1. MnMgP in P4/nmm, #129, (100) facet, 9.3 Å film: PBEsol N(E) within ~0.2 eV of E_F 0.556 states/eV per atom, spin polarisation in the vicinity of the Fermi level 9.04 %, maximum atom-resolved spin moment 2.273 Bohr magnetons
2. Li3OsO4 in C2/m: r2SCAN (remark: not the ground state) unit cell dimension a 9.753 Å, b-axis lattice constant 2.938 Å, lattice parameter c 5.055 Å, ρ 6.454 g/cm³, average nearest-neighbor distance 1.978 Å, conventional unit-cell parameter β 102.3 degrees
3. lanthanum zirconate pyrochlore, Sb at the Zr position, 1 in 8: r2SCAN+D3(BJ)-ATM net spin magnetic moment per cell 1 Bohr magnetons, maximum atom-resolved spin moment 0.207 Bohr magnetons
4. Ti3Nb3Al10 in Cmmm, neutral Ti vacancy (next to 8 Al and 4 Ti), 32-atom cell: rMS-RPBEl N(E) within ~0.4 eV of E_F 0.558 states/eV per atom
5. Cu2O (cuprous oxide) in P43212, #96, (101) facet, 7.0 Å film: vdW-DF2 (remark: doubtful: the cells may differ in a second way, such as a distortion that only some of them made, so their differences needn't come from the stated change) calculated bandgap energy 0.49 eV [observed: bulk Cu2O (Pn-3m): band gap = 2.0 eV (bulk)]
6. Cu3BaO4 in Cmmm, #65, W at the Cu position (site 1 of 2), 1 in 12: PBEsol (remark: doubtful: the moment doesn't fit the electron count, so bands are partly filled on this k-mesh) N(E) within ~0.4 eV of E_F 0.318 states/eV per atom, spin polarisation in the vicinity of the Fermi level -20.61 %, net spin magnetic moment per cell 2.831 Bohr magnetons, maximum atom-resolved spin moment 0.378 Bohr magnetons
7. LaRhNiP2 in P4/nmm, (100) surface, 10.2 Å film: r2SCAN+rVV10 calculated bandgap energy 0.00 eV
8. Ni3Pd2GeSi3 in Amm2, #38, neutral Si-on-Pd antisite defect, 36-atom cell, from the pure elements: PET-OMat-S (machine-learned potential) E_f 2.00 eV
9. Ta3S5 in P1, #1: PBEsol ΔE_f -1.21 eV atom⁻¹
10. nevskite (bismuth monoselenide), Nb at the Bi position (site 1 of 3), 1 in 18: HSE06+D3(BJ) (remark: doubtful: the moment doesn't fit the electron count, so bands are partly filled on this k-mesh) calculated HOMO-LUMO gap 0.000 eV, net spin magnetic moment per cell 1.5 Bohr magnetons, maximum atom-resolved spin moment 1.384 Bohr magnetons
11. ZnPt2MgSr in I-4m2, #119, La at the Sr position, 1 in 5: r2SCAN N(E) within ~0.4 eV of E_F 0.367 states/eV per atom
12. Ag3LaSb2 in P-3m1, #164, (10-10) facet, 8.0 Å film: HSE06 calculated bandgap energy 0.00 eV